Simulation summary

gaseous C2F3⁺, triplet, cation of: trifluorovinyl radical by ωB97X-D3(BJ) (remark: a ground state's spin is unsure) -> lowest Hirshfeld spin population on one C atom 0.37, highest Hirshfeld spin population on one C atom 1.17